Ba2EuCaMg2 (space group I4/mmm) | GGA-PBEsol (remark: not the ground state) | E_mix (ref. Ba3CaMg2 and Eu3CaMg2, both P4/mmm): 19.09 meV/atom | Poisson's ratio νH in the Hill approximation: 0.263 | longitudinal sound velocity vl (polycrystalline): 2.752 km s⁻¹ | speed of sound (shear waves, polycrystal): 1.561 km s⁻¹ | Debye temperature ΘD from the average sound velocity: 151.7 K
BaEu5Ca2Mg4 (space group I4/mmm) | GGA-PBEsol (remark: doubtful: the cell and its end members may not have kept one structure) | E_mix (ref. Ba3CaMg2 and Eu3CaMg2, both P4/mmm): 14.74 meV/atom